Simulation summary

compound & symmetry & theory & result \\
\hline
GaAl2As2Sb & No. 156 & r2SCAN meta-GGA & lowest optical-branch frequency at the BZ center (negative for an imaginary mode) 55.59 1/cm \\
H2HgGeO4 & No. 26 & DFT (PBEsol) & volume 9.7 Å³/atom \\